Calculated properties

crystal  case  method  remark  ΔEB(O 1s, initial state) with respect to the pristine-film O average [eV]  O 1s BE shift (initial state only, same atom, defective minus pristine) [eV]
amorphous In-Ga oxide (In:Ga = 1:2)  O atom (bonded to 2 In and 2 Ga; 2.49 Å from the defect) at interstitial H (charge +1; as a hydroxyl; nearest metals Ga at 2.3 Å, In at 2.6 Å, In at 2.6 Å, Ga at 2.7 Å and Ga at 2.7 Å)  r²SCAN  not checked against measurements; a learned potential made the glass; without the cell's charged background, about 0.2 eV higher per unit of positive charge; with the core hole its sign may differ  -0.17  0.01
amorphous In-Zn-O with In:Zn = 1:5  O atom (bonded to 1 In and 3 Zn; 2.41 Å from the defect) at interstitial H (charge -1; as H on metal; nearest metals Zn at 1.6 Å, Zn at 1.6 Å, Zn at 2.6 Å, Zn at 2.7 Å and Zn at 2.9 Å)  r²SCAN  not checked against measurements; a learned potential made the glass; the structure isn't a minimum in HSE06; usually not the lowest form at this charge; includes a lasting rearrangement of the glass; without the cell's charged background, about 0.2 eV higher per unit of positive charge; with the core hole its sign may differ  0.11  -0.12
amorphous In-Zn-O with In:Zn = 2:1  O atom (bonded to 3 In and 1 Zn; 2.67 Å from the defect) at an O vacancy with one H 2.5 Å away (charge -1; as H on metal; the missing O was bonded to 4 In; the metals nearest to the vacant site are In at 1.6 Å, In at 1.9 Å, In at 2.4 Å, In at 2.6 Å and Zn at 3.6 Å)  r²SCAN  not checked against measurements; a learned potential made the glass; it may ionize in a larger cell; metals trap two of the electrons, and in HSE06 such forms are almost never as stable as charge +1; without the cell's charged background, about 0.2 eV higher per unit of positive charge; with the core hole its sign may differ  0.13  0.37
amorphous In-Zn-O with In:Zn = 5:1  O atom (bonded to 2 In and 1 Zn; 2.92 Å from the defect) at an O vacancy holding two H (charge 0; as two H on metals; the missing O was bonded to 2 In and 1 Zn; nearest metals Zn at 1.9 Å, In at 2.2 Å, In at 2.4 Å, Zn at 3.2 Å and In at 3.4 Å)  r²SCAN  not checked against measurements; a learned potential made the glass; the structure isn't a minimum in HSE06; with the core hole its sign may differ  -0.24  -0.05